First-principles data

Calculations on MoOF4 adsorbed on amorphous SiO$_{2}$ surface with an OH density of 4.1 nm⁻² (slab cell with a surface area of 1.45 nm²) with transition-state theory on HSE06-D3(BJ)//r2SCAN+rVV10 (remark: not checked against measurements; one patch of a glass that a learned potential made; the slab has a lower form) yield an Arrhenius desorption activation energy of the intact molecule at 250 °C of 0.89 eV, a log10 k$_{des}$ (k$_{des}$ in s⁻¹) for desorption of the intact molecule at 150 °C of 6.8, a log10 k$_{des}$ (k$_{des}$ in s⁻¹) for desorption of the intact molecule at 250 °C of 8.8, a log10 k$_{des}$ (k$_{des}$ in s⁻¹) for desorption of the intact molecule at 350 °C of 10.2 and a log10 k$_{des}$ (k$_{des}$ in s⁻¹) for desorption of the intact molecule at 450 °C of 11.1.